DFT results

Al2Zr2Mg (P4/mbm) by r²SCAN => C11 163 GPa, C12 43.5 GPa, C13 78.6 GPa, C33 128 GPa, C44 104 GPa, C66 83.3 GPa